Calculated properties

| Compound | Space group | Case | Functional | Remark | Result | experiment |
|---|---|---|---|---|---|---|
| ordered Mg<sub>0.2</sub>Cd<sub>0.8</sub>S (11-20) | R3m | thickness t = 4.1 Å | DFT (PBEsol) | - | electron affinity (EA) 3.8 eV | - |
| BaCeN<sub>2</sub> (11-20) | P6<sub>3</sub>/mmc | thickness t = 9.1 Å | r2SCAN meta-GGA | - | calculated min. direct gap 0.663 eV | - |
| MoPd<sub>2</sub> (0001) | R-3m | thickness t = 13.5 Å | MS-B86bl | - | surface energy per unit area 1.1 J/m² | - |
| PtS<sub>2</sub> (001) | Fd-3m | thickness t = 7.5 Å | TPSS | doubtful: it includes the strain energy of another functional's geometry | surface energy per unit area 0.8 J/m² | - |
| BaFeP (100) | P4/nmm | thickness t = 5.7 Å | r2SCAN meta-GGA | - | N(E) within ~0.2 eV of E<sub>F</sub> 0.555 states/eV per atom; spin polarisation near the Fermi level -49.44 %; largest atomic spin magnetic moment 2.773 Bohr magnetons | - |
| rock-salt MgSe | Fm-3m | - | r2SCAN+rVV10 | - | calculated widest DOS gap near the Fermi level E<sub>F</sub> 2.412 eV; calculated energy of the lowest unoccupied state relative to the highest occupied state 2.412 eV | MgSe (zinc blende, F-43m): band gap = 4.05 eV (300 K) |
| ordered MgZr<sub>0.5</sub>Ti<sub>0.5</sub>O<sub>3</sub> | P2<sub>1</sub>/c | - | rSCAN | doubtful: it includes the strain energy of another functional's geometry | mixing energy relative to MgTiO<sub>3</sub> and MgZrO<sub>3</sub> in the Pnma structure 13.16 meV per atom | - |
| LaCr<sub>2</sub>P<sub>2</sub> | I4/mmm | - | mTASK | - | N(E) within ~0.4 eV of E<sub>F</sub> 0.510 states/eV per atom; spin polarisation near the Fermi level -24.55 %; largest atomic spin magnetic moment 2.801 Bohr magnetons | - |